{"formula": "H-covered Si(001)-2×1", "case": "reaction GeCl4(g) + H* → GeCl3* + HCl(g) (exchange with a surface group; the two bonds swap partners) at a surface Si atom, surface supercell of 2.36 nm²", "xc": "RPBE//r²SCAN+rVV10", "remark": "not checked against measurements", "Ea from the adsorbed state [eV]": 2.03, "transition state energy with respect to the isolated reactants [eV]": 2.36, "ΔE‡_rev (adsorbed products) [eV]": 1.97, "overall energy barrier including desorption (largest rise from any state to a later one) [eV]": 2.36}
{"formula": "α-cristobalite SiO2(101) surface with 4.9 single silanols/nm²", "case": "etch step (*O)3Ge(OH) + HF(g) → (*O)3GeF + H2O(g) (HF replacing OH; Ge in place of the reacting Si atom), in-plane cell area of 1.63 nm²", "xc": "HSE06-D3(BJ)//r²SCAN+rVV10 with a ωB97M-V cluster correction", "remark": "r2SCAN+rVV10 missed its lab check on barriers", "Ea (from the adsorbed state) [eV]": 0.98, "barrier height relative to the separated reactants [eV]": 0.39, "ΔE‡_rev (adsorbed products → TS) [eV]": 1.17}